First-principles data

According to r²SCAN, Li2MnTi2S6 (C2/m) has a Bader partial charge averaged over Li sites of 0.90 e, a Bader partial charge averaged over Mn sites of 1.30 e, a Bader partial charge averaged over Ti sites of 1.89 e and a Bader partial charge averaged over S sites of -1.15 e.

According to r²SCAN, AgMoO4Rb (P2_1/m) has a mean atomic volume of 19.3 Å3/atom.

At the r²SCAN level, Y2PtSn2 (C2/m) shows a total spin mag. moment incl. SO coupling of 0.13 μB per formula unit.

According to r²SCAN, GaSr3Zn3 (C2/m) has an EFG Vzz (Ga) of 4.95 ×10²¹ V/m², a Ga quadrupolar asymmetry parameter ηQ of 0.22, a modulus of the gallium nuclear quadrupole coupling e²Qq/h of 20.5 MHz and a position of the highest-frequency peak in the gallium NQR spectrum of 10.3 MHz.